First-principles data

- (11-20)-oriented Ag4CuIn surface (P3m1), t_film = 8.8 Å: vdW-DF2 (remark: doubtful) density of states within about 0.2 eV of the Fermi energy 0.428 states/eV per atom
- (110)-oriented MgTaRu2 surface (Fm-3m), t_film = 8.8 Å: LDA density of states within about 0.2 eV of the Fermi energy 0.863 states/eV per atom
- SmRh2B2C (I4/mmm): PBEsol+U density of states within about 0.2 eV of the Fermi energy 0.402 states/eV per atom, spin polarization P close to the Fermi level 5.52 %, highest spin moment of any atom 5.062 μB
- (110)-oriented In3Ga2Te5 surface (I4/mmm), t_film = 6.1 Å: HSE06 (remark: doubtful: the k-mesh, or the interpolation on it, may be too coarse) density of states within about 0.2 eV of the Fermi energy 0.317 states/eV per atom
- Ta2WC3 (I4/mmm): PBEsol density of states within about 0.2 eV of the Fermi energy 0.371 states/eV per atom
- SnAu (Pm-3m): PBEsol+SOC density of states within about 0.2 eV of the Fermi energy 0.439 states/eV per atom, mean carrier speed at the Fermi energy 12.13 10⁵ m/s
- (110)-oriented SrLaCoH6 surface (F-43m), t_film = 10.3 Å: r²SCAN density of states within about 0.2 eV of the Fermi energy 0.187 states/eV per atom, spin polarization P close to the Fermi level 86.98 %, highest spin moment of any atom 1.353 μB
- MnPt4Ni5 (P4/m): EV93 density of states within about 0.2 eV of the Fermi energy 1.115 states/eV per atom, spin polarization P close to the Fermi level -54.30 %, highest spin moment of any atom 3.569 μB
- Cr2ZrS4, film with its surfaces parallel to the (001) planes, film thickness ~11 Å, plane indexed on the ordered lattice, O replacing the outermost S atoms: HSE06 density of states within about 0.2 eV of the Fermi energy 0.156 states/eV per atom, spin polarization P close to the Fermi level -41.54 %, highest spin moment of any atom 3.242 μB
- Nb2VAu (P4/mmm), (110) surface, 4.6 Å film: HSE06 density of states within about 0.2 eV of the Fermi energy 0.600 states/eV per atom
- V2Pt (I4/mmm), (110) surface, 9.3 Å film: PBEsol density of states within about 0.2 eV of the Fermi energy 1.292 states/eV per atom
- (0001)-oriented RuRh3 surface (P63/mmc), t_film = 8.6 Å: SG4 density of states within about 0.2 eV of the Fermi energy 1.481 states/eV per atom
- (110)-oriented Sc2RuPd surface (P4/mmm), t_film = 9.1 Å: LDA (VWN) density of states within about 0.2 eV of the Fermi energy 0.667 states/eV per atom
- (110)-oriented Y5Sc4Rh4 surface (I4/m), t_film = 8.3 Å: r²SCAN density of states within about 0.2 eV of the Fermi energy 1.170 states/eV per atom
- CaLa4N4 (I4/m), (001) surface, 10.5 Å film: AM05 density of states within about 0.2 eV of the Fermi energy 0.522 states/eV per atom
- (100)-oriented ScHfIr2 surface (I4/mmm), t_film = 8.8 Å: optB88-vdW (remark: doubtful) density of states within about 0.2 eV of the Fermi energy 0.609 states/eV per atom
- (11-20)-oriented CoNi2Cu surface (R-3m), t_film = 7.4 Å: BEEF-vdW density of states within about 0.2 eV of the Fermi energy 1.137 states/eV per atom, spin polarization P close to the Fermi level -69.59 %, highest spin moment of any atom 1.911 μB
- TiPd4Al3 (R-3m), (11-20) surface, 10.9 Å film: r²SCAN density of states within about 0.2 eV of the Fermi energy 0.568 states/eV per atom
- YPd2Ge2 (I4/mmm), (100) surface, 6.3 Å film: optB88-vdW density of states within about 0.2 eV of the Fermi energy 0.794 states/eV per atom
- (110)-oriented Hf2NbAg surface (P4/mmm), t_film = 9.5 Å: HSE06 density of states within about 0.2 eV of the Fermi energy 0.767 states/eV per atom
- MgIr8 (I4/mmm): MVS density of states within about 0.2 eV of the Fermi energy 0.807 states/eV per atom
- (010)-oriented Hf5Zn surface (Cmmm), t_film = 12.9 Å: EV93 density of states within about 0.2 eV of the Fermi energy 1.339 states/eV per atom
- (010)-oriented Y3RhNi surface (P21/m), t_film = 11.8 Å: PBEsol density of states within about 0.2 eV of the Fermi energy 0.794 states/eV per atom
- IrRh4 (I4/m), (110) surface, 4.2 Å film: PBEsol density of states within about 0.2 eV of the Fermi energy 2.239 states/eV per atom